{"formula": "orthorhombic NbCu2CoAl2", "sg": "Pmma, no. 51", "case": "+2% strain along the [010] axis, no transverse cell relaxation", "xc": "HSE06", "density of states within about 0.4 eV of the Fermi level [states/eV per atom]": 0.382, "energy relative to the unstrained cell [meV/atom]": 3.416, "uniaxial stress, positive in tension [GPa]": 3.816}
{"formula": "rhombohedral Sb3InTe6", "sg": "R-3m, no. 166", "case": "R-3m site ordering, fraction of unlike pairs = 0%", "xc": "r²SCAN+D3(BJ)", "density of states within about 0.4 eV of the Fermi level [states/eV per atom]": 0.187, "energy relative to the R3m order [meV/atom]": 0.617}
{"formula": "rhombohedral TiMoCo10", "sg": "R-3, no. 148", "xc": "PBEsol", "density of states within about 0.4 eV of the Fermi level [states/eV per atom]": 1.263, "spin polarisation near the Fermi level [%]": -29.44, "largest spin moment on one atom [μB]": 1.232}
{"formula": "monoclinic Hf2ZrScNb4", "sg": "Cm, no. 8", "xc": "PBEsol", "density of states within about 0.4 eV of the Fermi level [states/eV per atom]": 1.397, "energy relative to the Cmm2 order with 0% unlike pairs [meV/atom]": 4.296}
{"formula": "monoclinic Mn3SO8", "sg": "P2, no. 3", "xc": "PBEsol", "remark": "not the ground state", "density of states within about 0.4 eV of the Fermi level [states/eV per atom]": 0.406, "spin polarisation near the Fermi level [%]": -7.78, "largest spin moment on one atom [μB]": 3.108}
{"formula": "Ba2SrCu3As3", "sg": "R32", "case": "+0.5% uniaxial strain along [11-20]", "xc": "r²SCAN", "density of states within about 0.4 eV of the Fermi level [states/eV per atom]": 0.217, "energy relative to the unstrained cell [meV/atom]": 0.192, "uniaxial stress, positive in tension [GPa]": 0.556}
{"formula": "TaCo5", "sg": "Cmmm", "case": "spins ferromagnetic", "xc": "GAM", "density of states within about 0.4 eV of the Fermi level [states/eV per atom]": 0.948, "spin polarisation near the Fermi level [%]": -61.27, "largest spin moment on one atom [μB]": 1.586}
{"formula": "tetragonal FeCo2Al3", "sg": "I4/mmm, no. 139", "case": "I4/mmm site ordering, fraction of unlike pairs = 56%", "xc": "HSE06", "density of states within about 0.4 eV of the Fermi level [states/eV per atom]": 0.214}